Computed values

Task: estimate the r²SCAN result for cubic NaMgPdH₆ (space group No. 216).
Answer: density of H s states at the Fermi level 0.117 per eV per atom of any kind

Q: What does r²SCAN give for Mg3Ni2H12 (space group P-4m2)?
A: The density of H s states at the Fermi level is 0.106 per eV per atom of any kind.

Task: estimate the r²SCAN result for cubic LiZrRuH₆ (space group No. 216).
Answer: density of H s states at the Fermi level 0.035 per eV per atom of any kind

Task: estimate the r²SCAN result for cubic LiNiH₃ (space group No. 221).
Answer: density of H s states at the Fermi level 0.043 per eV per atom of any kind